First-principles data

PbZrO3 (Pbam), Li interstitial (Li_i) / DFT-HSE06 (remark: the carriers may be the host's own; a lower state may be missing; a further charge may be stable; this method missed its lab check) / only thermodynamically stable charge state 1 e
amorphous In-Ga-Zn-O (In:Ga:Zn = 3:1:2), O atom (neighbours Ga at 1.88 Å (which has 4 O), Zn at 1.94 Å (4 O), In at 2.13 Å (5 O), In at 2.39 Å (6 O)), defect-free, melt-quenched sample 5, broadened by 1 eV, energy scale aligned to the experimental peak of ZnO / LAK with a full core hole on r2SCAN geometries (remark: such values missed their lab check; a learned potential made the glass) / X-ray absorption onset E_onset at the O K edge (0.25 Mb criterion) 532.29 eV / centroid energy of the O K-edge absorption spectrum between 528 and 548 eV 538.76 eV / O K-edge XAS peak position (1st of 2 peaks) 534.6 eV / energy of the 2nd of 2 peaks in the O K-edge XANES 537.9 eV